Calculated properties

Task: estimate the r²SCAN result for Sc6FeTe2 (P-62m, No. 189).
Answer: net magnetic moment 0.2 μB/atom

Task: estimate the r²SCAN result for Sr4IrO6 (R-3c, No. 167).
Answer: net magnetic moment 0.1 μB/atom

Q: What does r²SCAN+U+rVV10 give for Li2NiCl5 (Cmcm, No. 63)?
A: The net magnetic moment is 0.0 μB/atom.

In the lab, LaTiO3 (phase not stated) shows a saturation moment per atom of 0.0014 μB (polycrystal, 4.2 K, weak ferromagnet, approximate value).
Q: What does r²SCAN give for orthorhombic LaTiO3 (Pnma)?
A: The net magnetic moment is 0.0 μB/atom.

Q: What does r²SCAN+rVV10 give for EuYbH2I2 (P4mm)?
A: The net magnetic moment is 1.2 μB/atom.

Q: What does r²SCAN+rVV10 give for CuPS3 (R-3)?
A: The net magnetic moment is 0.2 μB/atom.

Q: What does r²SCAN+U+rVV10 give for titanium trichloride (TiCl3) (C2/c, No. 15)?
A: The net magnetic moment is 0.0 μB/atom.

Q: What does r²SCAN+U give for triclinic perovskite bismuth nickelate?
A: The net magnetic moment is 0.0 μB/atom.

Q: What does r²SCAN+rVV10 give for GdOI (P4/nmm)?
A: The net magnetic moment is 0.0 μB/atom.

Task: estimate the r²SCAN+U result for double perovskite Ca2MnWO6.
Answer: net magnetic moment 0.0 μB/atom

Q: What does r²SCAN give for CoTi2S4 (C2/m, No. 12)?
A: The net magnetic moment is 0.0 μB/atom.

Task: estimate the r²SCAN result for Ca3BiO6 (R-3, No. 148).
Answer: net magnetic moment 0.1 μB/atom